Calculated properties

With DFT (r2SCAN), we obtain for the 11 O atoms (those within 4 Å of the defect) at interstitial H (charge -1; as H on metal; nearest metals Ga at 1.6 Å, In at 2.1 Å, In at 2.7 Å, Zn at 3.3 Å and In at 3.4 Å) in amorphous InGaZnO4 (remark: not checked against measurements; a learned potential made the glass; usually not the lowest form at this charge; without the cell's charged background, about 0.2 eV higher per unit of positive charge) a mean O 1s binding energy shift in the initial-state approximation, relative to the same atoms without the defect of -0.09 eV.
With DFT (r2SCAN), we obtain for the 12 non-hydroxyl O atoms (those within 4 Å of the defect) at interstitial H (charge -1; as a hydroxyl; nearest metals In at 2.6 Å, Ga at 2.6 Å, In at 2.6 Å, Ga at 2.9 Å and Ga at 3.3 Å) in amorphous In-Ga-Zn oxide (In:Ga:Zn = 1:2:1) (remark: not checked against measurements; a learned potential made the glass; metals trap two of the electrons, and in HSE06 such forms are almost never as stable as charge +1; includes a lasting rearrangement of the glass; without the cell's charged background, about 0.2 eV higher per unit of positive charge) a mean O 1s binding energy shift in the initial-state approximation, relative to the same atoms without the defect of -0.06 eV.
With DFT (r2SCAN), we obtain for the 12 non-hydroxyl O atoms (those within 4 Å of the defect) at interstitial H (charge +1; as a hydroxyl; nearest metals Zn at 2.3 Å, Ga at 2.4 Å, Ga at 2.7 Å, Zn at 2.9 Å and Zn at 3.1 Å) in a-InGaZnO (In:Ga:Zn = 1:1:2) (remark: not checked against measurements; a learned potential made the glass; includes a lasting rearrangement of the glass; without the cell's charged background, about 0.2 eV higher per unit of positive charge) a mean O 1s binding energy shift in the initial-state approximation, relative to the same atoms without the defect of 0.24 eV.
Calculations on the model's 25 O atoms bonded to two Si in the amorphous SiO2 on the channel's lower face in a stack of HfO2/SiO2 on Si(001) (model 2) with PBEsol on HSE06 geometries (remark: atoms' shifts narrowly missed their lab check; one small model of the interface; includes this model's interface dipole) yield an average initial-state O 1s core-level shift relative to the mean binding energy inside the amorphous SiO<sub>2</sub> on the top surface of the channel of -0.43 eV, a minimum O 1s core-electron binding energy (CEBE) shift in the initial-state picture, relative to the mean CEBE inside the amorphous SiO<sub>2</sub> atop the channel of -0.83 eV and a maximum initial-state O 1s core-level shift relative to the mean line inside the amorphous SiO<sub>2</sub> on the upper face of the channel of 0.05 eV.
With DFT (r2SCAN), we obtain for the 13 O atoms (those within 4 Å of the defect) at an O vacancy holding one H (charge -1; as H on metal; the missing O was bonded to 3 In; nearest metals In at 1.7 Å, In at 2.1 Å, In at 2.3 Å, Ga at 3.0 Å and Zn at 3.1 Å) in a-InGaZnO (In:Ga:Zn = 4:2:3) (remark: not checked against measurements; a learned potential made the glass; it may ionize in a larger cell; metals trap two of the electrons, and in HSE06 such forms are almost never as stable as charge +1; without the cell's charged background, about 0.2 eV higher per unit of positive charge) a mean O 1s binding energy shift in the initial-state approximation, relative to the same atoms without the defect of 0.01 eV.
Calculations on the 14 non-hydroxyl O atoms (those within 4 Å of the defect) at interstitial H (charge +1; as a hydroxyl; nearest metals Ga at 2.5 Å, Ga at 2.5 Å, Ga at 2.7 Å, Ga at 2.7 Å and Ga at 2.8 Å) in a-InGaZnO (In:Ga:Zn = 1:4:1) with DFT (r2SCAN) (remark: not checked against measurements; a learned potential made the glass; without the cell's charged background, about 0.2 eV higher per unit of positive charge) yield a mean O 1s binding energy shift in the initial-state approximation, relative to the same atoms without the defect of 0.20 eV.
Calculations on the model's 8 O atoms bonded to four Al in the amorphous Al2O3 in a stack of amorphous Al2O3 between TiN(001) electrodes with PBEsol on r2SCAN geometries (remark: atoms' shifts narrowly missed their lab check; one small model of the interface; the stack has a lower, rebuilt form; the shift's zero is unsure by a few tenths of an eV) yield an average initial-state contribution to the O 1s binding-energy shift, measured from the mean line 3 to 5.5 Å into the amorphous Al<sub>2</sub>O<sub>3</sub> from the metal of 0.29 eV, a minimum initial-state ΔE<sub>B</sub>(O 1s) relative to the mean E<sub>B</sub> at 3–5.5 Å from the metal in amorphous Al<sub>2</sub>O<sub>3</sub> of -0.16 eV and a maximum initial-state ΔE<sub>B</sub>(O 1s) relative to the mean E<sub>B</sub> at 3–5.5 Å from the metal in amorphous Al<sub>2</sub>O<sub>3</sub> of 0.84 eV.
With DFT (r2SCAN), we obtain for the 11 non-hydroxyl O atoms (those within 4 Å of the defect) at interstitial H (charge +1; as a hydroxyl; nearest metals Ga at 2.4 Å, Zn at 2.5 Å, Ga at 3.1 Å, In at 3.2 Å and Zn at 3.7 Å) in a-InGaZnO (In:Ga:Zn = 3:2:1) (remark: not checked against measurements; a learned potential made the glass; without the cell's charged background, about 0.2 eV higher per unit of positive charge) a mean O 1s binding energy shift in the initial-state approximation, relative to the same atoms without the defect of 0.16 eV.
Calculations on the 18 O atoms (those within 4 Å of the defect) at an O vacancy holding two H (charge 0; as two H on metals; the missing O was bonded to 3 In and 1 Zn; nearest metals In at 1.9 Å, In at 2.5 Å, In at 2.5 Å, Zn at 2.6 Å and In at 3.6 Å) in amorphous In-Ga-Zn oxide (In:Ga:Zn = 5:1:3) with DFT (r2SCAN) (remark: not checked against measurements; a learned potential made the glass) yield a mean O 1s binding energy shift in the initial-state approximation, relative to the same atoms without the defect of -0.06 eV.
With DFT (r2SCAN), we obtain for the 13 non-hydroxyl O atoms (those within 4 Å of the defect) at interstitial H (charge +1; as a hydroxyl; nearest metals In at 2.6 Å, In at 2.7 Å, In at 2.7 Å, In at 2.8 Å and In at 3.0 Å) in amorphous indium zinc oxide with an atomic In:Zn ratio of 5:1 (remark: not checked against measurements; a learned potential made the glass; without the cell's charged background, about 0.2 eV higher per unit of positive charge) a mean O 1s binding energy shift in the initial-state approximation, relative to the same atoms without the defect of 0.12 eV.
With DFT (r2SCAN), we obtain for the 20 non-hydroxyl O atoms (those within 4 Å of the defect) at an O vacancy holding two H (charge +2; as one H on metal and a hydroxyl; the missing O was bonded to 2 In and 1 Ga; nearest metals Ga at 1.9 Å, In at 2.1 Å, In at 2.2 Å, Ga at 3.2 Å and Ga at 3.2 Å) in a-InGaZnO (In:Ga:Zn = 1:3:2) (remark: not checked against measurements; a learned potential made the glass; without the cell's charged background, about 0.2 eV higher per unit of positive charge) a mean O 1s binding energy shift in the initial-state approximation, relative to the same atoms without the defect of 0.33 eV.
With DFT (r2SCAN), we obtain for the 10 non-hydroxyl O atoms (those within 4 Å of the defect) at interstitial H (charge +1; as a hydroxyl; nearest metals In at 2.5 Å, In at 2.6 Å, In at 2.8 Å, Ga at 3.1 Å and In at 3.1 Å) in a-InGaZnO (In:Ga:Zn = 4:1:1) (remark: not checked against measurements; a learned potential made the glass; without the cell's charged background, about 0.2 eV higher per unit of positive charge) a mean O 1s binding energy shift in the initial-state approximation, relative to the same atoms without the defect of 0.13 eV.
With DFT (r2SCAN), we obtain for the 13 non-hydroxyl O atoms (those within 4 Å of the defect) at interstitial H (charge +1; as a hydroxyl; nearest metals Ga at 2.4 Å, Ga at 2.7 Å, In at 2.7 Å, Zn at 2.8 Å and Ga at 2.9 Å) in a-InGaZnO (In:Ga:Zn = 2:3:1) (remark: not checked against measurements; a learned potential made the glass; without the cell's charged background, about 0.2 eV higher per unit of positive charge) a mean O 1s binding energy shift in the initial-state approximation, relative to the same atoms without the defect of 0.14 eV.
Calculations on the 11 non-hydroxyl O atoms (those within 4 Å of the defect) at interstitial H (charge +1; as a hydroxyl; nearest metals Zn at 2.2 Å, Zn at 2.3 Å, In at 2.7 Å, In at 2.8 Å and Zn at 2.9 Å) in amorphous indium zinc oxide with an atomic In:Zn ratio of 1:3 with DFT (r2SCAN) (remark: not checked against measurements; a learned potential made the glass; without the cell's charged background, about 0.2 eV higher per unit of positive charge) yield a mean O 1s binding energy shift in the initial-state approximation, relative to the same atoms without the defect of 0.10 eV.
Calculations on the model's 6 O atoms bonded to four Al in the amorphous Al2O3 in a stack of amorphous HfO2 on amorphous Al2O3 with PBEsol on HSE06 geometries (remark: atoms' shifts narrowly missed their lab check; one small model of the interface; the band offset between the layers probably has the wrong sign) yield an average initial-state O 1s core-level shift relative to the mean binding energy inside the amorphous HfO<sub>2</sub> of 0.23 eV, a lowest value of the initial-state O 1s core-level shift (CLS) with the mean line inside the a-HfO<sub>2</sub> layer taken as zero of -0.15 eV and a highest initial-state O 1s CLS from the average line in the interior of the amorphous HfO<sub>2</sub> of 0.63 eV.
Calculations on the 12 O atoms (those within 4 Å of the defect) at an O vacancy (charge +2; the missing O was bonded to 3 In; nearest metals In at 2.2 Å, In at 2.9 Å, In at 3.0 Å, Zn at 3.1 Å and Ga at 3.6 Å) in a-InGaZnO (In:Ga:Zn = 2:1:2) with DFT (r2SCAN) (remark: not checked against measurements; a learned potential made the glass; without the cell's charged background, about 0.2 eV higher per unit of positive charge) yield a mean O 1s binding energy shift in the initial-state approximation, relative to the same atoms without the defect of 0.08 eV.
With DFT (r2SCAN), we obtain for the 98 O atoms in a-InGaZnO (In:Ga:Zn = 2:2:1) (defect-free, quenched sample 4) (remark: not checked against measurements; a learned potential made the glass) an initial-state O 1s core-level shift (CLS) from the mean binding energy of all O sites, averaged over the 4 with 3 In nearest neighbours of -0.37 eV, a mean O 1s core-level binding-energy shift in the initial-state approximation for the 5 sites coordinated by 3 In and 1 Ga, referenced to the mean of all O sites of 0.18 eV, an initial-state O 1s core-level shift (CLS) from the mean binding energy of all O sites, averaged over the 4 with 4 In nearest neighbours of 0.00 eV, a mean O 1s core-level binding-energy shift in the initial-state approximation for the 13 sites coordinated by 1 In and 2 Ga, referenced to the mean of all O sites of 0.23 eV, a mean initial-state O 1s BE shift from the all-site mean for the 4 sites with 1 In, 2 Ga and 1 Zn nearest neighbours of 0.19 eV and a mean initial-state O 1s BE shift from the all-site mean for the 11 sites with 1 In, 1 Ga and 1 Zn nearest neighbours of -0.14 eV.
With DFT (r2SCAN), we obtain for the 15 non-hydroxyl O atoms (those within 4 Å of the defect) at interstitial H (charge +1; as a hydroxyl; nearest metals Ga at 2.3 Å, Ga at 2.3 Å, Ga at 2.5 Å, Ga at 2.9 Å and In at 3.2 Å) in amorphous indium gallium oxide with an atomic In:Ga ratio of 1:1 (remark: not checked against measurements; a learned potential made the glass; without the cell's charged background, about 0.2 eV higher per unit of positive charge) a mean O 1s binding energy shift in the initial-state approximation, relative to the same atoms without the defect of 0.27 eV.
Calculations on the 12 O atoms (those within 4 Å of the defect) at interstitial H (charge -1; as H on metal; nearest metals Ga at 1.6 Å, Zn at 1.8 Å, Zn at 2.8 Å, Ga at 2.9 Å and Ga at 2.9 Å) in amorphous Ga-Zn oxide (Ga:Zn = 1:2) with DFT (r2SCAN) (remark: not checked against measurements; a learned potential made the glass; usually not the lowest form at this charge; without the cell's charged background, about 0.2 eV higher per unit of positive charge) yield a mean O 1s binding energy shift in the initial-state approximation, relative to the same atoms without the defect of -0.15 eV.
Calculations on the 17 O atoms (those within 4 Å of the defect) at an O vacancy holding one H (charge -1; as H on metal; the missing O was bonded to 3 Ga; nearest metals Ga at 1.4 Å, Ga at 1.6 Å, Ga at 2.2 Å, Ga at 3.4 Å and Zn at 3.4 Å) in amorphous gallium zinc oxide with an atomic Ga:Zn ratio of 2:1 with DFT (r2SCAN) (remark: not checked against measurements; a learned potential made the glass; metals trap two of the electrons, and in HSE06 such forms are almost never as stable as charge +1; without the cell's charged background, about 0.2 eV higher per unit of positive charge) yield a mean O 1s binding energy shift in the initial-state approximation, relative to the same atoms without the defect of -0.25 eV.
Calculations on the 14 O atoms (those within 4 Å of the defect) at an O vacancy (charge 0; the missing O was bonded to 3 Ga; nearest metals Ga at 1.6 Å, Ga at 1.6 Å, Ga at 1.9 Å, Ga at 3.4 Å and Ga at 3.5 Å) in Ga<sub>2</sub>O<sub>3</sub> with an amorphous structure with DFT (r2SCAN) (remark: not checked against measurements; a learned potential made the glass) yield a mean O 1s binding energy shift in the initial-state approximation, relative to the same atoms without the defect of 0.00 eV.
Calculations on the 13 O atoms (those within 4 Å of the defect) at an O vacancy holding one H (charge -1; as H on metal; the missing O was bonded to 2 Ga and 1 Zn; nearest metals Ga at 1.8 Å, Zn at 2.0 Å, Ga at 2.4 Å, Zn at 2.5 Å and Zn at 3.1 Å) in amorphous In-Ga-Zn oxide (In:Ga:Zn = 1:3:6) with DFT (r2SCAN) (remark: not checked against measurements; a learned potential made the glass; it may ionize in a larger cell; metals trap two of the electrons, and in HSE06 such forms are almost never as stable as charge +1; without the cell's charged background, about 0.2 eV higher per unit of positive charge) yield a mean O 1s binding energy shift in the initial-state approximation, relative to the same atoms without the defect of -0.07 eV.
Calculations on the model's 7 O atoms bonded to two Al in the amorphous Al2O3 in a stack of (001)Ge/Al<sub>2</sub>O<sub>3</sub> structure with PBEsol on HSE06 geometries (remark: atoms' shifts narrowly missed their lab check; one small model of the interface) yield an average initial-state O 1s core-level shift relative to the mean binding energy inside the amorphous Al<sub>2</sub>O<sub>3</sub> of -1.06 eV, a lowest value of the initial-state O 1s core-level shift (CLS) with the mean line inside the a-Al<sub>2</sub>O<sub>3</sub> layer taken as zero of -1.57 eV and a highest initial-state O 1s CLS from the average line in the interior of the amorphous Al<sub>2</sub>O<sub>3</sub> of -0.73 eV.
Calculations on the 105 O atoms in amorphous In-Ga-Zn oxide (In:Ga:Zn = 10:1:1) (defect-free, quenched sample 3) with DFT (r2SCAN) (remark: not checked against measurements; a learned potential made the glass) yield a mean O 1s core-level binding-energy shift in the initial-state approximation for the 5 sites coordinated by 2 In and 1 Ga, referenced to the mean of all O sites of -0.09 eV, a mean O 1s core-level binding-energy shift in the initial-state approximation for the 3 sites coordinated by 2 In and 1 Zn, referenced to the mean of all O sites of -0.20 eV, an initial-state O 1s core-level shift (CLS) from the mean binding energy of all O sites, averaged over the 20 with 3 In nearest neighbours of -0.17 eV, a mean O 1s core-level binding-energy shift in the initial-state approximation for the 18 sites coordinated by 3 In and 1 Ga, referenced to the mean of all O sites of 0.05 eV, a mean O 1s core-level binding-energy shift in the initial-state approximation for the 18 sites coordinated by 3 In and 1 Zn, referenced to the mean of all O sites of 0.04 eV and an initial-state O 1s core-level shift (CLS) from the mean binding energy of all O sites, averaged over the 34 with 4 In nearest neighbours of 0.10 eV.